First-principles data

With PW91, we obtain for rock-salt LuSe (space group Fm-3m, #225) a density of states within about 0.2 eV of the Fermi level of 0.499 states/eV per atom and a mean Fermi velocity of 8.300 10⁵ m/s.